DFT-HSE06 predicts that Au_{Pt} (11-fold site) in hexagonal Pt₆LaGe₃Si (P6̄m2) (1 out of 18) has a N(E) within ~0.4 eV of E_F of 0.309 states/eV per atom.

DFT-r2SCAN predicts that the (010) monoclinic Zn₃Cd₂S₅ surface (Cm) (film 7.8 angstroms in thickness) has a conduction band minimum below the vacuum level of 3.76 eV.

HSE03 predicts that hexagonal Zr₄GeC₂As (P6̄m2) has a calculated band gap E_g of 0.00 eV.

HISS gives the (110) orthorhombic Pt₂MoSiGe₂ surface (Pmc2₁) (film 9.9 angstroms in thickness) a calculated band gap E_g of 0.00 eV.

DFT-PBEsol gives Sb_{Mg} (site 1 of 3) in rhombohedral MoMg₃O₆ (R3) (1 out of 21) (remark: doubtful: the cell isn't fully relaxed) an energy of substitution of 4.81 eV.

GW (G0W0 from r2SCAN) predicts that monoclinic Ga₂Sc₅N₇ (C2/m) has a calculated band gap E_g of 1.69 eV.

r2SCAN+D4+SOC predicts that the (110) surface of Ag4CuAl3 (P2/m) (9.8 Å film) has a N(E) within ~0.2 eV of E_F of 0.279 states/eV per atom.

HSEsol gives B_{N} in hexagonal MnSr₃N₃ (P6₃/m) (1 out of 12) a net spin magnetic moment per cell of 6 μ_B and a maximum atom-resolved spin moment of 1.866 μ_B.